[DFT (r2SCAN)] tetragonal Zn6GeO8 (space group No. 111), temperature: 300: r2SCAN-BTE phonon thermal conductivity at 300 K, maximised over all directions = 17.97 W/mK, average lattice thermal conductivity κL at 300 K without isotope scattering (Boltzmann transport equation, r2SCAN) = 18.22 W/mK, Γ_4ph/Γ_total of heat-carrying phonons at 300 K (r2SCAN, BTE) = 8.9 %, phonon mean-free-path at a normalised accumulated thermal conductivity of 0.5 at 300 K (Peierls–Boltzmann equation, r²SCAN) = 133.0 nm, a-axis lattice thermal conductivity at 300 K (r2SCAN, phonon BTE) = 17.97 W/mK, phonon thermal conductivity along b at 300 K from r²SCAN Boltzmann transport calculations = 17.97 W/mK
[DFT (r2SCAN)] monoclinic CsHf2Zr4As4Te4 (space group No. 10): magnetic moment = 0.00 μ_B/atom
[rev-vdW-DF2] rhombohedral TlPb2As2 (space group No. 166): volumetric mass density = 9.19 g/cm³, DOS at EF = 0.451 per eV per atom
[anisotropic Eliashberg theory in r2SCAN] monoclinic Hf6CN5 (space group No. 12): Tc within anisotropic Migdal-Eliashberg theory at the r2SCAN level = 4.1 K
[DFT (PBEsol)] monoclinic Na3C6S (space group No. 11): volumetric mass density = 2.28 g/cm³, DOS at EF = 0.17 per eV per atom
[DFT (r2SCAN)] tetragonal Pt2Au4In (space group No. 139): signed spin polarisation of the current (majority +, minority −) = 0.00 %, lowest intraband plasma frequency over all polarization directions = 6.84 eV, ωp (maximum over directions) = 7.21 eV, electron mean free path–resistivity product λρ_0 = 12.0 10⁻¹⁶ Ω m², ρ × λ (best axis) = 11.9 10⁻¹⁶ Ω m², resistivity–mean free path product along the least favorable axis = 12.1 10⁻¹⁶ Ω m²
[hybrid DFT (HSE06)] orthorhombic Mg3CdO4 (space group No. 31): calculated minimum direct energy gap = 3.86 eV, volumetric mass density = 4.04 g/cm³, signed distance to the hull of all other phases (positive above) = 76 meV per atom
[r2SCAN+rVV10, from the Fermi surface] cubic CsW2O6 (space group No. 227): average plasma frequency ωp = 1.01 eV
[AMSET without the carriers' screening of phonons (r2SCAN's bands fitted to HSE06's, with spin-orbit coupling)] 2H-BaNiO3 (space group No. 194), temperature: 900, bands: hse06, carriers: electrons, doping: 19: AMSET electron drift mobility at T = 900 K = 0.0 cm²/(V s), μe (AMSET, 900 K, second-best axis) = 0.0 cm²/(V s), fraction of electron scattering due to polar phonons in the pure crystal at 900 K = 99 %, electron POP scattering rate at 900 K (undoped crystal) = 1551.6 per ps, electron mobility at n = 10¹⁹ cm⁻³ and 900 K (AMSET) = 0.0 cm²/(V s), AMSET n-type conductivity at 900 K for n = 10¹⁹ cm⁻³ = 0.00 S/cm
[DFT (r2SCAN)] CoMoN2 (space group P63/mmc): E_f = -0.35 eV/atom
[hybrid DFT (HSE06)] monoclinic TlGa3O6 (space group No. 8): V/N = 11.8 Å3/atom
[Boltzmann equation in PET-MAD, on a structure that the potential relaxed and DFT didn't] monoclinic Ba2SrC4N2 (space group No. 14), temperature: 300: directionally averaged lattice contribution to the thermal conductivity at 300 K (MLFF + BTE) = 1.62 W/mK, lattice thermal conductivity along the most conductive direction at 300 K from the Boltzmann transport equation with a machine-learned potential = 1.81 W/mK, smallest principal value of the MLIP-based BTE lattice thermal conductivity tensor at 300 K = 1.43 W/mK, ratio of maximum to minimum directional lattice thermal conductivity at 300 K from the Boltzmann transport equation with a machine learning interatomic potential = 1.26, average lattice thermal conductivity without isotope scattering at 300 K from the Boltzmann transport equation with a machine-learned interatomic potential = 1.62 W/mK, MLIP-BTE average phonon linewidth normalized by frequency at 300 K = 4.58 %
[perturbation theory (r2SCAN)] monoclinic AlGeO2N (space group No. 9), temperature: 300, bands: hse06, carriers: electrons, doping: 19: optical dielectric constant (AMSET input) = 4.3
[r2SCAN, with independent particles] tetragonal Hf5Te4 (space group No. 87): k_film(365 nm) = 1.74, refractive index n of the film at 365 nm = 2.63
[DFT (r2SCAN)] tetragonal Na2PtH4 (space group No. 139): E_f = -0.46 eV/atom
[DFT (r2SCAN)] YbBe8As2P4 (space group Immm): magnetic moment = 0.00 μ_B/atom
[DFT (r2SCAN)] orthorhombic MgBeSiO4 (space group No. 62): volumetric mass density = 3.51 g/cm³, signed distance to the hull of all other phases (positive above) = 94 meV per atom, cohesive energy = 6.01 eV/atom
[DFT (r2SCAN)] orthorhombic BaCaMgTe3 (space group No. 62): E_f = -1.65 eV/atom
[r2SCAN+rVV10] KAuH3 (space group Cmmm): volumetric mass density = 5.62 g/cm³, signed distance to the hull of all other phases (positive above) = 48 meV per atom, cohesive energy = 2.53 eV/atom
[Boltzmann equation in PET-MAD, on a structure that the potential relaxed and DFT didn't] cubic Li3Nb4Ru3RhSi4 (space group No. 215), temperature: 300: directionally averaged lattice contribution to the thermal conductivity at 300 K (MLFF + BTE) = 12.65 W/mK, lattice thermal conductivity along the most conductive direction at 300 K from the Boltzmann transport equation with a machine-learned potential = 12.65 W/mK, smallest principal value of the MLIP-based BTE lattice thermal conductivity tensor at 300 K = 12.65 W/mK, ratio of maximum to minimum directional lattice thermal conductivity at 300 K from the Boltzmann transport equation with a machine learning interatomic potential = 1.00, average lattice thermal conductivity without isotope scattering at 300 K from the Boltzmann transport equation with a machine-learned interatomic potential = 12.85 W/mK, MLIP-BTE average phonon linewidth normalized by frequency at 300 K = 0.65 %
[DFT (r2SCAN)] triclinic Sc15Ru20In4Ga (space group No. 1): volumetric mass density = 8.25 g/cm³, signed distance to the hull of all other phases (positive above) = 16 meV per atom, cohesive energy = 5.45 eV/atom, DOS at EF = 0.61 per eV per atom
[r2SCAN+rVV10] rhombohedral GaAsSe (space group No. 166): modulus of rigidity (G) = 20 GPa, modulus of elasticity = 48 GPa
[DFT (r2SCAN)] rhombohedral SrBr3 (space group No. 167): volumetric mass density = 4.37 g/cm³, signed distance to the hull of all other phases (positive above) = 221 meV per atom, DOS at EF = 0.32 per eV per atom
[DFT (r2SCAN)] trigonal Nd3ON2 (space group No. 164): E_f = -1.90 eV/atom